low-density amorphous InGaZnO$_{4}$ (4.75 g/cm³), In atom (neighbours O at 2.06, 2.14, 2.14, 2.17 and 2.26 Å; nearest metal Zn at 3.20 Å; 5.04 Å from the defect) at an O vacancy (charge +1; the missing O was bonded to 1 In, 1 Ga and 1 Zn; nearest metals In at 1.7 Å, Zn at 1.9 Å, Ga at 2.7 Å, Zn at 2.9 Å and Zn at 3.6 Å)
functional: HSE06 on r2SCAN geometries
remark: not checked against measurements; a learned potential made the glass; this method's Ga and In couplings were 30 to 70% too small in two measured radicals; the isotropic part lacks core polarization; this form is never the stable one in HSE06
isotropic ¹¹⁵In hyperfine coupling: 130 MHz
principal ¹¹⁵In hyperfine value (smallest in size): 127 MHz
principal ¹¹⁵In hyperfine value (middle in size): 128 MHz
principal ¹¹⁵In hyperfine value (largest in size): 136 MHz

amorphous In-Ga-O with In:Ga = 1:5, Ga atom (bonded to 4 O at 1.79 to 1.91 Å), quenched structure 1, no defects
functional: r2SCAN with semicore states
remark: such values missed their lab check; a learned potential made the glass
quadrupole coupling C_Q of ⁷¹Ga: 24.5 MHz

the reaction RuH(PF3)2* → RuH(PF3)* + PF3* on Ru/Si-terminated CsCl-type RuSi(110)
functional: harmonic transition-state theory on r2SCAN+rVV10//rev-vdW-DF2
remark: the same calculation in rev-vdW-DF2 missed its lab check on barriers
log10 of the forward rate constant in s⁻¹ (200 °C): 0.6
log10 of the forward rate constant in s⁻¹ (300 °C): 2.7
log10 of the forward rate constant in s⁻¹ (400 °C): 4.2
log10 of the backward rate constant in s⁻¹ (300 °C, per site at unit coverages): 3.5

surface reaction Ir(CH$_{2}$CHCH$_{2}$)$_{2}$* + H* ⟶ Ir(CH$_{2}$CHCH$_{2}$)* + CH$_{3}$CHCH$_{2}$* on the Ir(111) slab
functional: harmonic transition-state theory on optB88-vdW//rev-vdW-DF2
remark: the same calculation in rev-vdW-DF2 missed its lab check on barriers; the barrier may be far too high, as the path may not begin at the reactant's lowest pose
log10 of the forward rate constant in s⁻¹ (200 °C, per site at unit coverages): 0.3
log10 of the forward rate constant in s⁻¹ (300 °C, per site at unit coverages): 2.6
log10 of the forward rate constant in s⁻¹ (400 °C, per site at unit coverages): 4.2
log10 of the backward rate constant in s⁻¹ (300 °C, per site at unit coverages): 3.5

wurtzite Al0.67Sc0.33N with Ga on 16.7% of the cation sites, (0001) film at +2% biaxial strain, one quasi-random Al24Sc16Ga8N48 cell, single domain
functional: r²SCAN
remark: the same calculation in r2SCAN+rVV10 missed its lab check
piezoelectric constant d33,f of a clamped film (along its normal): 16.70 pm/V

LaOs$_{2}$Si$_{2}$ (I4/mmm), Fuchs–Sondheimer p = 0, no grain-boundary scattering, averaged over orientations
functional: r2SCAN + a Boltzmann size-effect model
remark: not checked against measurements; its bulk resistivity comes from a calculation that missed its lab check
thin-film resistivity at 295 K (5 nm thick): 40.4 μΩ cm
thin-film resistivity at 295 K (10 nm thick): 31.1 μΩ cm
thin-film resistivity at 295 K (20 nm thick): 26.1 μΩ cm
thin-film resistivity at 295 K (50 nm thick): 23.3 μΩ cm

N_O in a stack of (010)-oriented m-HfO$_{2}$ between (110)-oriented W electrodes, interface 1, 1.5 Å from the electrode's outermost plane, site bonded to 1 Hf and 2 W, 9.4×10¹³ /cm²
functional: LAK
remark: one site in one model; the defect moves or rebonds away from this site; includes a wider rearrangement of the stack; not checked against measurements
formation energy at the electrode's Fermi level (against N2 molecules and O2 molecules): 2.23 eV

atomic Cl adsorbed on the clean Cu$_{2}$O(111) surface, at an adsorbate coverage of 0.81 per square nanometre
functional: r2SCAN+rVV10
remark: a self-trapped state could be lower; the gap nearly closes, so it's sensitive to the cell and method; distant slab atoms move, so it may depend on the cell's size; the surface is metastable, as it has a lower form
shortest bond from adsorbate Cl to surface Cu: 2.08 Å